Relaxed structures from a DFT study of the N-terminated rock-salt TaN(111) / Si-terminated fluorite CoSi2(111) junction

They can include metastable forms and reference structures, such as a clean host or a free molecule. Learned potentials proposed many of the starting structures, and made any amorphous part.

The stack (Co36N52Si72Ta52), relaxed in r2SCAN under constraints:
212
Lattice="11.2426 0 0 -5.6213 9.7364 0 0 0 36" pbc="T T F"
Ta 1.73 0.499 6.5
Ta 9.945 1.248 6.5
Ta 6.919 1.997 6.5
Ta 3.892 2.746 6.5
Ta 0.865 3.495 6.5
Ta -2.162 4.244 6.5
Ta 6.054 4.993 6.5
Ta 3.027 5.742 6.5
Ta 0 6.491 6.5
Ta -3.027 7.24 6.5
Ta 5.189 7.989 6.5
Ta 2.162 8.738 6.5
Ta -0.865 9.487 6.5
N 6.486 0.25 7.764
N 3.459 0.999 7.764
N 0.432 1.748 7.764
N 8.648 2.497 7.764
N 5.621 3.245 7.764
N 2.594 3.994 7.764
N -0.432 4.743 7.764
N 7.783 5.492 7.764
N 4.756 6.241 7.764
N 1.73 6.99 7.764
N -1.297 7.739 7.764
N -4.324 8.488 7.764
N 3.892 9.237 7.764
Ta 0 0 9.028
Ta 8.216 0.749 9.028
Ta 5.189 1.498 9.028
Ta 2.162 2.247 9.028
Ta -0.865 2.996 9.028
Ta 7.351 3.745 9.028
Ta 4.324 4.494 9.028
Ta 1.297 5.243 9.028
Ta -1.73 5.992 9.028
Ta 6.486 6.741 9.028
Ta 3.459 7.49 9.028
Ta 0.432 8.238 9.028
Ta -2.594 8.987 9.028
N -2.184 4.259 10.158
N 3.062 5.719 10.2
N 1.77 0.367 10.254
N 9.874 1.395 10.274
N 7.054 2.002 10.276
N 3.751 2.736 10.285
N 0.856 3.558 10.319
N 6.077 5.073 10.309
N 0.127 6.415 10.308
N -3.116 7.237 10.338
N 5.304 8.002 10.282
N 2.102 8.575 10.258
N -0.974 9.634 10.268
Ta -1.199 7.781 11.337
Ta 3.834 9.302 11.335
Ta 6.481 0.224 11.412
Ta 5.569 3.165 11.383
Ta 0.488 1.686 11.458
Ta -0.631 4.727 11.594
Ta 4.639 6.382 11.604
Ta 3.249 1.126 11.703
Ta 8.652 2.723 11.652
Ta 2.748 4.157 11.693
Ta 7.884 5.366 11.658
Ta 1.881 6.853 11.659
Ta -4.318 8.539 11.774
N 11.1 0.091 12.72
N 8.194 0.808 12.695
N 5.199 1.424 12.707
N -0.797 2.949 12.748
N 4.468 4.535 12.663
N 0.501 8.195 12.698
N -2.469 9.013 12.749
N 2.101 2.382 12.769
N 7.181 3.706 12.813
N 1.204 5.228 12.811
N -1.691 6.142 12.774
N 6.466 6.62 12.794
N 3.404 7.691 12.795
Ta 5.232 8.075 13.968
Ta 1.141 3.578 14.137
Ta -3.126 7.318 14.081
Ta 10.024 1.324 14.161
Ta 6.765 2.143 14.218
Ta 5.915 5.021 14.198
Ta -0.106 6.527 14.213
Ta 2.143 8.791 14.215
Ta -1.117 9.719 14.267
N 6.4 0.306 14.944
N -1.303 7.838 15.028
N 3.83 9.36 15.009
N 0.447 1.782 15.084
N 8.613 2.521 15.064
N 5.532 3.27 15.144
N -0.439 4.792 15.125
N 7.758 5.504 15.097
N 4.667 6.318 15.056
N 1.635 7.118 15.14
N -4.368 8.516 15.152
N 3.409 1.087 15.347
N 2.584 4.098 15.282
Ta -2.168 4.249 15.839
Ta 3.031 5.92 15.937
Ta 1.61 0.53 16.008
Ta 3.818 2.872 16.605
Si 5.776 1.744 17.961
Si 9.399 1.781 17.978
Si 0.056 5.115 17.998
Si 7.489 5.106 18.043
Si 1.913 8.322 18.033
Si 5.674 8.314 17.993
Si 1.875 1.94 18.106
Si 3.891 5.048 18.135
Si -1.819 8.294 18.053
Co -1.842 3.992 18.398
Co 0.077 0.735 18.544
Co 3.786 7.216 18.541
Co 3.771 0.758 18.57
Co 7.58 0.718 18.705
Co 5.691 3.922 18.664
Co 1.931 4.058 18.656
Co -3.717 7.243 18.695
Co 0.049 7.244 18.699
Si 0.011 2.936 19.391
Si 7.572 2.892 19.428
Si -1.829 6.139 19.418
Si 5.67 6.145 19.443
Si 0.029 9.412 19.428
Si 3.833 9.369 19.415
Si 3.804 2.887 19.477
Si 1.919 6.183 19.475
Si -3.686 9.401 19.456
Si 0.051 0.746 20.905
Si 3.797 0.737 20.932
Si -1.83 3.99 20.887
Si 3.806 7.238 20.917
Si 7.566 0.736 20.975
Si 1.922 4.004 20.956
Si 5.691 3.98 20.962
Si -3.696 7.239 20.977
Si 0.053 7.238 20.978
Co 0.037 2.913 21.676
Co 3.796 2.902 21.718
Co 7.57 2.908 21.715
Co -1.824 6.134 21.709
Co 5.669 6.15 21.713
Co 1.94 6.163 21.737
Co -3.699 9.414 21.723
Co 0.047 9.409 21.717
Co 3.825 9.387 21.713
Si 1.91 1.838 22.487
Si 5.682 1.833 22.491
Si 9.433 1.815 22.481
Si 0.058 5.066 22.484
Si 3.805 5.064 22.492
Si 7.544 5.066 22.489
Si -1.825 8.311 22.481
Si 1.932 8.33 22.482
Si 5.683 8.312 22.485
Si 0.048 2.9 24.016
Si 3.796 2.9 24.016
Si 7.543 2.9 24.016
Si -1.825 6.146 24.016
Si 1.922 6.146 24.016
Si 5.67 6.146 24.016
Si -3.699 9.391 24.016
Si 0.048 9.391 24.016
Si 3.796 9.391 24.016
Co 1.922 1.818 24.789
Co 5.67 1.818 24.789
Co 9.417 1.818 24.789
Co 0.048 5.064 24.789
Co 3.796 5.064 24.789
Co 7.543 5.064 24.789
Co -1.825 8.309 24.789
Co 1.922 8.309 24.789
Co 5.669 8.309 24.789
Si 0.048 0.737 25.563
Si 3.796 0.737 25.563
Si 7.543 0.737 25.563
Si -1.825 3.982 25.563
Si 1.922 3.982 25.563
Si 5.67 3.982 25.563
Si -3.699 7.227 25.563
Si 0.048 7.227 25.563
Si 3.796 7.227 25.563
Si 1.922 1.818 27.092
Si 5.67 1.818 27.092
Si 9.417 1.818 27.092
Si 0.048 5.064 27.092
Si 3.796 5.064 27.092
Si 7.543 5.064 27.092
Si -1.825 8.309 27.092
Si 1.922 8.309 27.092
Si 5.669 8.309 27.092
Co 0.048 0.737 27.865
Co 3.796 0.737 27.865
Co 7.543 0.737 27.865
Co -1.825 3.982 27.865
Co 1.922 3.982 27.865
Co 5.67 3.982 27.865
Co -3.699 7.227 27.865
Co 0.048 7.227 27.865
Co 3.796 7.227 27.865
Si 0.048 2.9 28.639
Si 3.796 2.9 28.639
Si 7.543 2.9 28.639
Si -1.825 6.146 28.639
Si 1.922 6.146 28.639
Si 5.67 6.146 28.639
Si -3.699 9.391 28.639
Si 0.048 9.391 28.639
Si 3.796 9.391 28.639

The stack (Co36N52Si72Ta52), relaxed in r2SCAN under constraints:
212
Lattice="11.2426 0 0 -5.6213 9.7364 0 0 0 36" pbc="T T F"
Ta 1.73 0.499 6.5
Ta 9.945 1.248 6.5
Ta 6.919 1.997 6.5
Ta 3.892 2.746 6.5
Ta 0.865 3.495 6.5
Ta -2.162 4.244 6.5
Ta 6.054 4.993 6.5
Ta 3.027 5.742 6.5
Ta 0 6.491 6.5
Ta -3.027 7.24 6.5
Ta 5.189 7.989 6.5
Ta 2.162 8.738 6.5
Ta -0.865 9.487 6.5
N 6.486 0.25 7.764
N 3.459 0.999 7.764
N 0.432 1.748 7.764
N 8.648 2.497 7.764
N 5.621 3.245 7.764
N 2.594 3.994 7.764
N -0.432 4.743 7.764
N 7.783 5.492 7.764
N 4.756 6.241 7.764
N 1.73 6.99 7.764
N -1.297 7.739 7.764
N -4.324 8.488 7.764
N 3.892 9.237 7.764
Ta 0 0 9.028
Ta 8.216 0.749 9.028
Ta 5.189 1.498 9.028
Ta 2.162 2.247 9.028
Ta -0.865 2.996 9.028
Ta 7.351 3.745 9.028
Ta 4.324 4.494 9.028
Ta 1.297 5.243 9.028
Ta -1.73 5.992 9.028
Ta 6.486 6.741 9.028
Ta 3.459 7.49 9.028
Ta 0.432 8.238 9.028
Ta -2.594 8.987 9.028
N 2.164 8.739 10.172
N 1.715 0.569 10.283
N 10.223 1.305 10.302
N 6.818 1.954 10.268
N 3.843 2.699 10.281
N 0.936 3.472 10.283
N -2.284 4.298 10.272
N 6.16 5.058 10.271
N 2.935 5.461 10.312
N 0.092 6.434 10.264
N -3.018 7.109 10.273
N 5.187 8.099 10.266
N -1.054 9.698 10.299
Ta 8.694 2.435 11.429
Ta 4.685 6.232 11.42
Ta -1.266 7.806 11.424
Ta 6.411 0.04 11.481
Ta 5.587 3.38 11.513
Ta -0.534 4.647 11.488
Ta 1.945 7.033 11.481
Ta -4.197 8.445 11.495
Ta 3.742 9.407 11.489
Ta 7.772 5.488 11.847
Ta 3.595 1.037 11.914
Ta 0.395 1.602 11.917
Ta 2.485 4.093 11.928
N -0.834 2.964 12.539
N 4.278 4.483 12.546
N -2.584 9.025 12.537
N 2.16 2.243 12.598
N 8.072 0.73 12.709
N 5.325 1.519 12.697
N 7.374 3.722 12.723
N 1.195 5.355 12.691
N -1.718 6.019 12.701
N 6.454 6.73 12.718
N 3.51 7.616 12.703
N 0.517 8.125 12.704
N 5.571 9.598 12.698
Ta 6.88 2.134 13.98
Ta -0.114 6.382 13.997
Ta 5.315 7.944 13.98
Ta 2.149 8.733 14.212
N 8.703 2.405 15.049
N 4.648 6.225 15.048
N -1.264 7.823 15.041
N 6.63 0.321 15.086
N 1.578 7.073 15.079
N 3.874 9.059 15.082
N 5.614 3.167 15.182
N -0.375 4.773 15.18
N -4.398 8.518 15.187
N 3.572 1.133 15.442
N 0.488 1.569 15.441
N 2.409 4.027 15.448
Ta 9.906 1.083 15.874
Ta -1.986 4.079 15.929
Ta 5.823 4.907 15.928
Ta 2.904 5.849 15.883
Ta -2.993 7.468 15.928
Ta -0.721 9.528 15.872
N 7.78 5.484 15.969
Ta 1.92 0.475 16.44
Ta 3.805 2.923 16.447
Ta 0.744 3.326 16.451
Si 7.782 5.48 17.949
Si 5.994 2.156 18.051
Si 9.657 2.296 18.082
Si 4.089 5.444 18.085
Si 0.314 5.595 18.053
Si -1.641 8.696 18.08
Si 2.163 8.723 18.099
Si 5.799 8.689 18.051
Si 2.16 2.235 18.316
Co 5.934 4.342 18.525
Co -1.549 4.447 18.521
Co -3.52 7.65 18.525
Co 0.269 1.148 18.571
Co 4.046 1.14 18.569
Co 2.168 4.416 18.577
Co 7.838 1.135 18.672
Co 3.994 7.601 18.67
Co 0.272 7.701 18.675
Si 7.809 3.323 19.449
Si -1.606 6.58 19.449
Si 2.144 0.024 19.488
Si 9.663 0.041 19.507
Si 5.928 0.092 19.508
Si 4.085 3.323 19.49
Si 0.255 3.355 19.489
Si 5.902 6.535 19.451
Si 2.133 6.57 19.51
Si 4.044 1.146 20.972
Si 0.277 1.15 20.972
Si 7.8 1.152 20.99
Si -1.587 4.418 20.952
Si 2.165 4.41 20.974
Si 5.927 4.391 20.953
Si -3.473 7.634 20.952
Si 4.028 7.631 20.99
Si 0.282 7.661 20.991
Co 2.159 0.07 21.721
Co 0.287 3.32 21.721
Co 4.038 3.315 21.722
Co 7.797 3.326 21.713
Co 5.911 6.546 21.715
Co -1.6 6.57 21.714
Co 5.912 0.089 21.756
Co 9.67 0.06 21.755
Co 2.146 6.558 21.756
Si 2.161 2.233 22.515
Si 9.66 2.232 22.519
Si 5.918 2.252 22.522
Si 0.269 5.477 22.521
Si 4.033 5.477 22.519
Si 7.783 5.479 22.522
Si -1.588 8.728 22.52
Si 2.161 8.726 22.517
Si 5.92 8.709 22.521
Si 2.159 0.067 24.043
Si 5.907 0.067 24.043
Si 9.654 0.067 24.043
Si 0.285 3.312 24.043
Si 4.032 3.312 24.043
Si 7.78 3.312 24.043
Si -1.589 6.558 24.043
Si 2.158 6.558 24.043
Si 5.906 6.558 24.043
Co 2.158 2.23 24.817
Co 5.906 2.23 24.817
Co 9.654 2.23 24.817
Co 0.285 5.476 24.817
Co 4.032 5.476 24.817
Co 7.78 5.476 24.817
Co -1.589 8.721 24.817
Co 2.158 8.721 24.817
Co 5.906 8.721 24.817
Si 0.285 1.149 25.591
Si 4.032 1.149 25.591
Si 7.78 1.149 25.591
Si -1.589 4.394 25.591
Si 2.158 4.394 25.591
Si 5.906 4.394 25.591
Si -3.463 7.639 25.591
Si 0.285 7.639 25.591
Si 4.032 7.639 25.591
Si 2.158 2.23 27.119
Si 5.906 2.23 27.119
Si 9.654 2.23 27.119
Si 0.285 5.476 27.119
Si 4.032 5.476 27.119
Si 7.78 5.476 27.119
Si -1.589 8.721 27.119
Si 2.158 8.721 27.119
Si 5.906 8.721 27.119
Co 0.285 1.149 27.893
Co 4.032 1.149 27.893
Co 7.78 1.149 27.893
Co -1.589 4.394 27.893
Co 2.158 4.394 27.893
Co 5.906 4.394 27.893
Co -3.463 7.639 27.893
Co 0.285 7.639 27.893
Co 4.032 7.639 27.893
Si 2.159 0.067 28.667
Si 5.907 0.067 28.667
Si 9.654 0.067 28.667
Si 0.285 3.312 28.667
Si 4.032 3.312 28.667
Si 7.78 3.312 28.667
Si -1.589 6.558 28.667
Si 2.158 6.558 28.667
Si 5.906 6.558 28.667

The stack (Co36N52Si72Ta52), relaxed in r2SCAN under constraints:
212
Lattice="11.2426 0 0 -5.6213 9.7364 0 0 0 36" pbc="T T F"
Ta 1.73 0.499 6.5
Ta 9.945 1.248 6.5
Ta 6.919 1.997 6.5
Ta 3.892 2.746 6.5
Ta 0.865 3.495 6.5
Ta -2.162 4.244 6.5
Ta 6.054 4.993 6.5
Ta 3.027 5.742 6.5
Ta 0 6.491 6.5
Ta -3.027 7.24 6.5
Ta 5.189 7.989 6.5
Ta 2.162 8.738 6.5
Ta -0.865 9.487 6.5
N 6.486 0.25 7.764
N 3.459 0.999 7.764
N 0.432 1.748 7.764
N 8.648 2.497 7.764
N 5.621 3.245 7.764
N 2.594 3.994 7.764
N -0.432 4.743 7.764
N 7.783 5.492 7.764
N 4.756 6.241 7.764
N 1.73 6.99 7.764
N -1.297 7.739 7.764
N -4.324 8.488 7.764
N 3.892 9.237 7.764
Ta 0 0 9.028
Ta 8.216 0.749 9.028
Ta 5.189 1.498 9.028
Ta 2.162 2.247 9.028
Ta -0.865 2.996 9.028
Ta 7.351 3.745 9.028
Ta 4.324 4.494 9.028
Ta 1.297 5.243 9.028
Ta -1.73 5.992 9.028
Ta 6.486 6.741 9.028
Ta 3.459 7.49 9.028
Ta 0.432 8.238 9.028
Ta -2.594 8.987 9.028
N 6.989 1.914 10.247
N -0.946 9.596 10.22
N 1.768 0.361 10.294
N 9.886 1.101 10.252
N 3.763 2.764 10.288
N 0.902 3.638 10.301
N -2.173 4.373 10.299
N 6.103 5.127 10.305
N 3.142 5.683 10.304
N -0.062 6.315 10.291
N -3.083 7.237 10.276
N 5.217 7.973 10.262
N 2.29 8.818 10.255
Ta 5.65 3.236 11.345
Ta 0.406 1.767 11.353
Ta 1.738 7.017 11.371
Ta 6.423 0.146 11.505
Ta 8.777 2.548 11.49
Ta -1.166 7.8 11.45
Ta 3.468 0.987 11.675
Ta 3.882 9.29 11.749
Ta 2.597 3.953 11.846
Ta 4.751 6.201 11.825
Ta -4.283 8.546 11.835
Ta -0.375 4.783 11.901
Ta 7.818 5.453 11.852
N 2.184 2.217 12.547
N 7.378 3.73 12.496
N 3.498 7.5 12.525
N -0.851 3.023 12.552
N 4.344 4.48 12.596
N 1.356 5.264 12.603
N -1.722 6.029 12.592
N 6.493 6.762 12.617
N -2.558 8.967 12.565
N 5.612 9.711 12.575
N 8.238 0.812 12.71
N 5.187 1.515 12.677
N 0.493 8.168 12.723
Ta 8.386 1.024 14.693
Ta 5.039 1.666 14.657
Ta 0.474 8.021 14.691
N -0.745 9.448 15.041
N 6.814 2.134 15.131
N 2.201 9.003 15.118
N 3.716 2.999 15.219
N 10.208 1.2 15.412
N -0.238 6.341 15.374
N 5.941 5.025 15.534
N 2.757 6.083 15.514
N 1.953 0.622 15.647
N -2.064 3.954 15.666
N 0.889 3.564 15.933
Ta 4.095 4.689 15.973
Ta 7.396 3.725 16.338
Ta 0.161 0.106 16.363
Ta 3.019 7.713 16.418
N 5.08 7.913 16.416
Ta -2.229 9.428 16.387
Ta -1.733 5.772 16.47
N -2.881 7.531 16.524
Ta 6.643 6.515 16.657
Ta 2.333 2.491 16.752
Ta -0.769 2.843 16.835
Ta 1.085 5.403 16.823
Si 4.767 1.311 18.101
Si 8.397 1.422 18.188
Si 0.99 7.907 18.183
Si 2.962 4.584 18.414
Si 4.826 7.898 18.386
Si 6.651 4.704 18.534
Si -2.758 7.8 18.453
Si 0.928 1.389 18.561
Si -0.8 4.667 18.628
Co 4.78 3.468 18.798
Co 2.84 0.281 18.883
Co 6.621 0.293 18.943
Co 10.309 0.352 18.862
Co 8.54 3.583 18.922
Co 2.905 6.784 18.862
Co 1.055 3.554 19.025
Co -0.819 6.79 18.959
Co 6.594 6.821 19.151
Si 2.955 2.42 19.801
Si 6.647 2.431 19.757
Si -0.913 2.456 19.845
Si 4.729 5.68 19.824
Si 1.072 5.766 19.841
Si -4.642 8.978 19.846
Si -0.85 8.977 19.762
Si 2.851 8.967 19.756
Si -2.736 5.721 19.88
Si 2.89 0.297 21.287
Si 6.63 0.3 21.266
Si 10.35 0.308 21.287
Si 4.777 3.525 21.26
Si 8.503 3.55 21.314
Si 1.028 3.552 21.335
Si -0.84 6.808 21.316
Si 2.897 6.807 21.284
Si 6.63 6.801 21.431
Co 6.636 2.463 22.04
Co 2.882 8.954 22.045
Co -0.866 2.467 22.082
Co 2.91 2.457 22.061
Co -2.712 5.715 22.104
Co 1.034 5.724 22.088
Co 4.742 5.679 22.07
Co -4.627 8.993 22.085
Co -0.865 8.965 22.052
Si 1.009 7.89 22.85
Si 1.021 1.406 22.853
Si 4.774 1.382 22.853
Si 8.499 1.375 22.853
Si -0.841 4.629 22.855
Si 2.885 4.614 22.859
Si 6.637 4.619 22.856
Si -2.737 7.893 22.855
Si 4.746 7.867 22.855
Si -0.861 2.465 24.381
Si 2.886 2.465 24.381
Si 6.634 2.465 24.381
Si -2.735 5.711 24.381
Si 1.012 5.711 24.381
Si 4.76 5.711 24.381
Si -4.609 8.957 24.381
Si -0.861 8.957 24.381
Si 2.886 8.957 24.381
Co 1.012 1.384 25.154
Co 4.76 1.384 25.154
Co 8.507 1.384 25.154
Co -0.862 4.629 25.154
Co 2.886 4.629 25.154
Co 6.634 4.629 25.154
Co -2.735 7.875 25.154
Co 1.012 7.875 25.154
Co 4.76 7.875 25.154
Si 2.886 0.302 25.928
Si 6.634 0.302 25.928
Si 10.381 0.302 25.928
Si 1.012 3.547 25.928
Si 4.76 3.547 25.928
Si 8.507 3.547 25.928
Si -0.862 6.793 25.928
Si 2.886 6.793 25.928
Si 6.634 6.793 25.928
Si 1.012 1.384 27.457
Si 4.76 1.384 27.457
Si 8.507 1.384 27.457
Si -0.862 4.629 27.457
Si 2.886 4.629 27.457
Si 6.634 4.629 27.457
Si -2.735 7.875 27.457
Si 1.012 7.875 27.457
Si 4.76 7.875 27.457
Co 2.886 0.302 28.23
Co 6.634 0.302 28.23
Co 10.381 0.302 28.23
Co 1.012 3.547 28.23
Co 4.76 3.547 28.23
Co 8.507 3.547 28.23
Co -0.862 6.793 28.23
Co 2.886 6.793 28.23
Co 6.634 6.793 28.23
Si -0.861 2.465 29.004
Si 2.886 2.465 29.004
Si 6.634 2.465 29.004
Si -2.735 5.711 29.004
Si 1.012 5.711 29.004
Si 4.76 5.711 29.004
Si -4.609 8.957 29.004
Si -0.861 8.957 29.004
Si 2.886 8.957 29.004

The stack (Co36N52Si72Ta52), relaxed in r2SCAN under constraints:
212
Lattice="11.2426 0 0 -5.6213 9.7364 0 0 0 36" pbc="T T F"
Ta 1.73 0.499 6.5
Ta 9.945 1.248 6.5
Ta 6.919 1.997 6.5
Ta 3.892 2.746 6.5
Ta 0.865 3.495 6.5
Ta -2.162 4.244 6.5
Ta 6.054 4.993 6.5
Ta 3.027 5.742 6.5
Ta 0 6.491 6.5
Ta -3.027 7.24 6.5
Ta 5.189 7.989 6.5
Ta 2.162 8.738 6.5
Ta -0.865 9.487 6.5
N 6.486 0.25 7.764
N 3.459 0.999 7.764
N 0.432 1.748 7.764
N 8.648 2.497 7.764
N 5.621 3.245 7.764
N 2.594 3.994 7.764
N -0.432 4.743 7.764
N 7.783 5.492 7.764
N 4.756 6.241 7.764
N 1.73 6.99 7.764
N -1.297 7.739 7.764
N -4.324 8.488 7.764
N 3.892 9.237 7.764
Ta 0 0 9.028
Ta 8.216 0.749 9.028
Ta 5.189 1.498 9.028
Ta 2.162 2.247 9.028
Ta -0.865 2.996 9.028
Ta 7.351 3.745 9.028
Ta 4.324 4.494 9.028
Ta 1.297 5.243 9.028
Ta -1.73 5.992 9.028
Ta 6.486 6.741 9.028
Ta 3.459 7.49 9.028
Ta 0.432 8.238 9.028
Ta -2.594 8.987 9.028
N 3.099 5.737 10.209
N 2.133 8.608 10.246
N 1.641 0.502 10.284
N 9.927 1.413 10.256
N 6.969 2.107 10.301
N 3.895 2.633 10.302
N 0.973 3.363 10.309
N -2.218 4.236 10.309
N 6.078 4.995 10.309
N -0.161 6.67 10.279
N -3.061 7.149 10.291
N 5.267 7.893 10.318
N -0.863 9.479 10.282
Ta -0.297 4.784 11.329
Ta 3.882 9.313 11.336
Ta 6.607 0.282 11.475
Ta 1.654 6.775 11.455
Ta 3.355 0.902 11.631
Ta 2.761 4.005 11.605
Ta 0.347 1.667 11.706
Ta 5.51 3.133 11.739
Ta 4.677 6.114 11.715
Ta -1.48 7.836 11.677
Ta -4.165 8.45 11.696
Ta 8.636 2.518 11.795
Ta 7.822 5.437 11.772
N 3.374 7.537 12.606
N 5.168 1.437 12.749
N -1.593 5.976 12.725
N 0.502 8.221 12.652
N 8.218 0.67 12.821
N 2.123 2.289 12.808
N -0.839 3.197 12.764
N 1.308 5.106 12.808
N 6.445 6.684 12.78
N 5.562 9.505 12.77
N 7.27 3.568 12.924
N 4.341 4.256 13.037
N -2.827 8.372 13.39
Ta -0.911 9.428 13.831
Ta 10.02 1.281 13.91
Ta 1.71 0.43 13.96
Ta -2.187 4.382 14.044
Ta 6.094 4.946 14.046
Ta 3.093 5.752 13.981
Ta 0.048 6.536 14.045
Ta 5.066 7.782 14.071
Ta 2.408 8.65 14.119
Ta 0.767 3.387 14.172
N 1.76 6.976 14.944
N 6.603 0.069 15.143
N 3.393 0.57 15.22
N 0.432 1.734 15.216
Ta -2.942 7.533 15.242
N 4.032 9.248 15.219
N 8.966 2.651 15.251
N 2.421 3.893 15.316
N -0.319 4.913 15.255
N 7.723 5.61 15.305
N 4.651 6.102 15.321
N -0.975 7.758 15.272
Ta 7.134 1.95 15.406
Ta 3.802 2.509 15.385
N 5.658 3.286 15.433
N -4.679 8.674 15.464
Si 5.262 9.354 16.576
Si 3.536 0.076 16.944
Si 1.319 9.409 16.895
Si 9.265 2.784 17.047
Si -0.09 5.711 16.95
Si 4.068 6.08 17.012
Si 1.955 3.429 17.069
Si 7.509 5.815 17.163
Co -0.628 8.139 17.242
Co 0.082 1.773 17.347
Si 5.59 3.182 17.307
Co -3.621 8.228 17.544
Co 7.31 1.721 17.747
Co 3.443 8.198 17.741
Co 3.665 2.099 17.76
Co -1.877 4.829 18.006
Co 2.004 5.413 18.02
Co 5.693 5.175 18.242
Si 1.31 7.435 18.205
Si 9.294 0.663 18.411
Si 5.587 7.432 18.371
Si 1.781 0.701 18.471
Si 5.386 0.724 18.519
Si 0.05 3.855 18.543
Si -2.011 6.982 18.572
Si 7.511 3.813 18.679
Si 3.727 4.132 18.726
Si -0.09 1.662 19.914
Si -3.807 8.203 19.972
Si -0.212 8.214 19.97
Si 3.669 8.206 20
Si 7.384 1.657 20.089
Si 3.603 1.752 20.077
Si -1.967 4.889 20.231
Si 1.776 4.887 20.201
Si 5.498 4.849 20.391
Co 1.732 7.117 20.497
Co 5.541 7.077 20.642
Co 9.305 0.595 20.737
Co 1.755 0.585 20.751
Co 5.469 0.563 20.775
Co -0.081 3.778 20.798
Co -1.983 7.093 20.806
Co 7.402 3.81 20.911
Co 3.61 3.835 20.954
Si 1.746 2.699 21.624
Si 5.508 2.687 21.628
Si 9.294 2.714 21.618
Si -0.086 6.008 21.591
Si 7.398 6.03 21.626
Si 3.61 6.081 21.592
Si 1.774 9.23 21.558
Si 5.528 9.222 21.587
Si -2.016 9.258 21.612
Si 1.766 0.589 23.124
Si 5.514 0.589 23.124
Si 9.261 0.589 23.124
Si -0.107 3.835 23.124
Si 3.64 3.835 23.124
Si 7.388 3.835 23.124
Si -1.981 7.08 23.124
Si 1.766 7.08 23.124
Si 5.514 7.08 23.124
Co 1.766 2.753 23.897
Co 5.514 2.753 23.897
Co 9.261 2.753 23.897
Co -0.107 5.999 23.897
Co 3.64 5.999 23.897
Co 7.388 5.999 23.897
Co -1.981 9.244 23.897
Co 1.766 9.244 23.897
Co 5.514 9.244 23.897
Si -0.107 1.671 24.671
Si 3.64 1.671 24.671
Si 7.388 1.671 24.671
Si -1.981 4.917 24.671
Si 1.766 4.917 24.671
Si 5.514 4.917 24.671
Si -3.855 8.162 24.671
Si -0.107 8.162 24.671
Si 3.64 8.162 24.671
Si 1.766 2.753 26.2
Si 5.514 2.753 26.2
Si 9.261 2.753 26.2
Si -0.107 5.999 26.2
Si 3.64 5.999 26.2
Si 7.388 5.999 26.2
Si -1.981 9.244 26.2
Si 1.766 9.244 26.2
Si 5.514 9.244 26.2
Co -0.107 1.671 26.973
Co 3.64 1.671 26.973
Co 7.388 1.671 26.973
Co -1.981 4.917 26.973
Co 1.766 4.917 26.973
Co 5.514 4.917 26.973
Co -3.855 8.162 26.973
Co -0.107 8.162 26.973
Co 3.64 8.162 26.973
Si 1.766 0.589 27.747
Si 5.514 0.589 27.747
Si 9.261 0.589 27.747
Si -0.107 3.835 27.747
Si 3.64 3.835 27.747
Si 7.388 3.835 27.747
Si -1.981 7.08 27.747
Si 1.766 7.08 27.747
Si 5.514 7.08 27.747
